Calculated properties

Within r²SCAN, the (111) surface of CaMgCu4 (F-43m) is found to have a surface energy of 1.11 J/m².

Within r²SCAN, Mn4RbO8 (C2/m) is found to have a bulk modulus of 157 GPa.

Nb2Zr2C3 (C2/m) was studied in r²SCAN, where its shear modulus equals 141 GPa and its Young's modulus equals 344 GPa.

Within LDA, Er3CuAl3Si2 (P-62m) is found to have a formation energy of -0.69 eV per atom.

Within r²SCAN, the (20-1) surface of SbB3O6 (C2) (remark: may be polar) is found to have a surface energy of 0.83 J/m².

Within r2SCAN+U, Ga2CuO4 (I4_1/amd) is found to have a density of 6.20 g/cm³ and an energy above competing phases of 51 meV/atom. Measurements on Ga2CuO4 (spinel, Fd-3m) find a density of 6.17 g/cm³ (X-ray density).

Within DD-RSH-CAM with spin-orbit coupling, AlLuO3 perovskite is found to have a calculated excess of the least direct gap over the band gap by DD-RSH-CAM of 0.00 eV.

CdCu2O4 (I4_1/a) was studied in r2SCAN+U, where its density equals 6.75 g/cm³ and its energy above competing phases equals -3 meV/atom.